r²SCAN+U predicts that monoclinic Mn2LiCl6 (C2/c, no. 15) has a formation energy per atom of -1.52 eV/atom.

r²SCAN+U gives monoclinic MnRbF4 (C2/m, no. 12) a net spin moment of 0.67 Bohr magnetons per atom.